DFT results

At the HSE06 hybrid DFT level, a Sn dopant on a Se site (Sn_{Se}) in ordered Mg0.125Zn0.875Se (No. 216) (ordered alloy, 16e site, CN = 4 (Zn), mean bond 2.47 Å) shows a minimum Sn–Se interatomic distance in charge state +4 of 2.73 angstrom, a distance of the Sn atom from the lattice site, charge +4 of 1.76 angstrom, a minimum Sn–Zn interatomic distance in charge state +1 of 2.77 angstrom, a distance of the Sn atom from the lattice site, charge +1 of 0.01 angstrom, a minimum Sn–Zn interatomic distance in charge state 0 of 2.53 angstrom and a distance of the Sn atom from the lattice site, charge 0 of 0.08 angstrom.